Calculated properties

1. NbSn4S6Se4 (P3m1, trigonal), P(Se) defect (site 3 of 4), sublattice concentration 1/12: HSE06+D3(BJ) D(E) averaged from about 0.4 eV below to about 0.4 eV above EF 0.204 states/eV per atom
2. (101)-oriented CaScAu4 surface (P4/mmm, tetragonal), 13.3 Å thick: HISS theoretical electronic band gap 0.0 eV
3. Nb2Cu3Si (P6_3/mmc, hexagonal): DFT-PBEsol D(E) averaged from about 0.4 eV below to about 0.4 eV above EF 0.977 states/eV per atom
4. Ga6NP5 (C222), neutral P vacancy (site 2 of 3), 24-atom cell, from the pure elements: DFT-PBEsol formation energy E_f 2.8 eV
5. CdHg4ZnS6 (Cm, monoclinic), Zn(i)^{0} defect, supercell size: 36 atoms, reference: pure elements: hybrid DFT (HSE06) (remark: doubtful: it includes the strain energy of another functional's geometry) formation energy E_f 2.6 eV
6. Ir7Rh (Fm-3m, cubic), Vac(Ir)^{0} defect (next to 12 Ir), supercell of 32 atoms, under rhodium-rich conditions: DFT-PBEsol (remark: doubtful) formation energy E_f 2.0 eV
7. Y8S7 (I4/mmm, tetragonal), Vac(Y)^{0} defect (site 3 of 3), calculated in a cell of 30 atoms: DFT-PBEsol theoretical E_gap (HOMO-LUMO) 0.000 eV
8. SrTlSCl (R3m), neutral S vacancy, 28-atom cell: r2SCAN+rVV10 theoretical widest DOS gap near the Fermi level EF 1.771 eV, theoretical E_gap (HOMO-LUMO) 1.025 eV
9. Nb2In (I4/mmm), neutral In vacancy, 27-atom cell, Nb-rich: DFT-PBEsol formation energy E_f 3.3 eV
10. FePtPdNi (I-4m2, tetragonal): DFT-PBEsol C12 173.9 GPa, C13 187.1 GPa, C33 292.8 GPa, C44 129.0 GPa, maximum local spin moment 3.087 μB, Voigt-Reuss-Hill Poisson ratio ν_VRH 0.311
11. (110)-oriented Ba5Ca surface (P4/mmm, tetragonal), 10.3 Å thick: DFT-PBEsol work function 2.5 eV
12. Hf5AlSn2 (C2/c, monoclinic), Ti(Hf) defect (15-fold site), sublattice concentration 1/20: DFT-PBEsol D(E) averaged from about 0.4 eV below to about 0.4 eV above EF 0.853 states/eV per atom